Ta3NbRu4 (space group I4/mmm) by DFT-LDA (remark: doubtful: it includes the strain energy of another functional's geometry) → E_form -0.25 eV atom⁻¹
calcium magnesium zinc nitride Ca2MgZnN (space group P4/mmm, tetragonal) by GGA-PBEsol → E_form -0.48 eV atom⁻¹
ZnPbTi4N2 (space group P-6m2) by rev-vdW-DF2 (remark: doubtful: it includes the strain energy of another functional's geometry) → E_form -1.06 eV atom⁻¹
TiGeO4 (space group P-4m2, tetragonal) by r²SCAN (remark: doubtful) → E_form -2.41 eV atom⁻¹